{"formula": "uncovered GaN (10-10) crystal face", "case": "etch step Br2(g) → Br (on 1 Ga) + Br (on 1 N) (Br2 breaking its Br-Br bond), cell area 0.99 nm²", "xc": "r²SCAN+rVV10", "remark": "charges from the smooth valence density", "Bader charge of the reacting Ga atom at the transition state [e]": 1.55, "Bader charge of the reacting N atom at the transition state [e]": -1.53}